Simulation summary

The etch step (*O)3Si(OH) + HF(g) + H2O(g) → (*O)2SiF(OH) + *OH + H2O(g) (HF breaking the Si-O back bond, with H2O as the proton's relay) on trimethylsilylated amorphous SiO2 (2.1 OSi(CH3)3 nm⁻², 2.1 OH nm⁻²) (at the Si that starts bonded to O at 1.60, O at 1.61, O at 1.62 and O at 1.65 Å, whose 1.61 Å bond breaks, 1.45 nm² cell) was studied in transition-state theory on rev-vdW-DF2//r2SCAN+rVV10 (remark: r2SCAN+rVV10 missed its lab check on barriers; a higher saddle may lie on the way; a lower path may exist; one patch of a glass that a learned potential made; one site of one small amorphous model; the products lie above the transition state), where its decadic logarithm of the barrier-crossing rate constant in s⁻¹ from the adsorbed state at 25 °C equals -12.9, its decadic logarithm of the barrier-crossing rate constant in s⁻¹ from the adsorbed state at 250 °C equals -1.6 and its decadic logarithm of the barrier-crossing rate constant in s⁻¹ from the adsorbed state at 600 °C equals 4.4.